Calculated properties

formula & functional & remark & result \\
\hline
a-ZrO$_2$ with a Sb$_3$Mn overlayer & r2SCAN & a learned potential made the glass & separated-electrode WF 4.474 eV; rigid work of separation 0.316 J/m2 \\
crystalline Zr3AlC4 on amorphous HfO2 with 4.5 O/nm² between them & r2SCAN & a learned potential made the glass & separated-electrode WF 4.695 eV \\
largely disordered NbNi on amorphous Al2O3 with 4.5 O/nm² between them & r2SCAN & a learned potential made the glass & separated-electrode WF 4.255 eV \\
a-Al$_2$O$_3$ with a crystalline HfWN$_2$ overlayer, with 4.5 O/nm² at the interface & r2SCAN & a learned potential made the glass & separated-electrode WF 5.610 eV \\
a-HfO$_2$ with a BeSi$_3$ overlayer & r2SCAN & a learned potential made the glass & separated-electrode WF 4.233 eV; rigid work of separation 3.025 J/m2 \\
a-ZrO$_2$ with a largely disordered La overlayer, with 4.5 O/nm² at the interface & r2SCAN & a learned potential made the glass & separated-electrode WF 2.756 eV \\
a-ZrO$_2$ with a crystalline Ti$_3$Hf overlayer, with 7 O/nm² at the interface & r2SCAN & a learned potential made the glass & separated-electrode WF 3.906 eV; rigid work of separation 3.638 J/m2 \\
a-ZrO$_2$ with a Ti$_3$Zr overlayer & r2SCAN & a learned potential made the glass & separated-electrode WF 3.547 eV; rigid work of separation 4.799 J/m2 \\
AlSi on amorphous HfSiO4 & r2SCAN & a learned potential made the glass & separated-electrode WF 4.210 eV; rigid work of separation 1.670 J/m2 \\
a-HfO$_2$ with a Sb$_3$Hf overlayer & r2SCAN & a learned potential made the glass & separated-electrode WF 4.215 eV; rigid work of separation 1.074 J/m2 \\
a-ZrO$_2$ with a crystalline Mo$_3$AlC$_4$ overlayer, with 4.5 O/nm² at the interface & r2SCAN & a learned potential made the glass & separated-electrode WF 5.345 eV \\
a-ZrO$_2$ with a largely disordered Pt$_3$La overlayer, with 4.5 O/nm² at the interface & r2SCAN & a learned potential made the glass & separated-electrode WF 3.609 eV \\
a-ZrO$_2$ with a crystalline Ti$_3$W overlayer, with 7 O/nm² at the interface & r2SCAN & a learned potential made the glass & separated-electrode WF 4.111 eV; rigid work of separation 2.962 J/m2 \\
a-ZrO$_2$ with a crystalline Rh overlayer, with 7 O/nm² at the interface & r2SCAN & a learned potential made the glass & separated-electrode WF 6.235 eV; rigid work of separation 1.477 J/m2 \\
largely disordered Zn on amorphous Al2O3 with 7 O/nm² between them & r2SCAN & a learned potential made the glass & separated-electrode WF 4.776 eV \\
largely disordered PbTi on amorphous ZrO2 & r2SCAN & a learned potential made the glass & separated-electrode WF 3.566 eV; rigid work of separation 2.533 J/m2 \\
a-HfO$_2$ with a largely disordered LaRu overlayer, with 4.5 O/nm² at the interface & r2SCAN & a learned potential made the glass & separated-electrode WF 2.946 eV \\
CrTi on amorphous HfSiO4 & r2SCAN & a learned potential made the glass & separated-electrode WF 3.432 eV; rigid work of separation 2.498 J/m2 \\
a-HfSiO$_4$ with a crystalline PtTa overlayer, with 2 O/nm² at the interface & r2SCAN & a learned potential made the glass & separated-electrode WF 4.806 eV; rigid work of separation 1.934 J/m2 \\
a-Al$_2$O$_3$ with an Al$_3$La overlayer & r2SCAN & a learned potential made the glass & separated-electrode WF 2.825 eV; rigid work of separation 1.852 J/m2 \\
crystalline Hf3NbN4 on amorphous Al2O3 with 4.5 O/nm² between them & r2SCAN & a learned potential made the glass & separated-electrode WF 5.417 eV \\
a-HfO$_2$ with a Hf$_3$Sc overlayer & r2SCAN & a learned potential made the glass & separated-electrode WF 3.272 eV; rigid work of separation 3.739 J/m2 \\
a-ZrO$_2$ with a crystalline Hf$_3$MoC$_4$ overlayer, with 7 O/nm² at the interface & r2SCAN & a learned potential made the glass & separated-electrode WF 5.277 eV \\
V3W on amorphous HfO2 & r2SCAN & a learned potential made the glass & separated-electrode WF 3.898 eV; rigid work of separation 3.482 J/m2 \\